First-principles data

ScSb₃Se₄S₂ (Pm) | HSE06+D3 | V/N: 26.2 Å³/atom
CaAgCu2Ni2 (Imm2) | SevenNet-0 (machine-learned potential) | V/N: 14.8 Å³/atom
intermetallic Hf₃Pt₂NiAl₃ (P6̄2m) | r2SCAN meta-GGA | V/N: 16.8 Å³/atom
intermetallic NiAgIn₂ (Imm2) | r2SCAN meta-GGA | V/N: 18.8 Å³/atom
intermetallic Rb₂CaSn (Cmcm) | PET-OMAD-S (machine-learned potential) | V/N: 48.6 Å³/atom
Cs2TeCl4Br2 (I4/mmm) | HSE06 hybrid DFT | V/N: 36.3 Å³/atom
Ca2In2Bi3 (C2/m) | PET-OMAD-S (machine-learned potential) (remark: doubtful: it relaxed to a cell whose proportions differ from the given one's by over 8%) | V/N: 32.3 Å³/atom
PtPd₃Ge₂Si₂ (P4mm) | r2SCAN meta-GGA | V/N: 15.0 Å³/atom
Ca₂OCl₂ (P3̄m1) | HSE06+D3 | V/N: 21.4 Å³/atom
Zn₃Se₂Te (Cc) | PET-OMAD-S (machine-learned potential) | V/N: 24.1 Å³/atom
GaAlBAs₃ (Cm) | r2SCAN+rVV10 | V/N: 19.4 Å³/atom
ordered ZrSe₀.₂₅S₀.₇₅ (I4mm) | SOGGA | V/N: 17.7 Å³/atom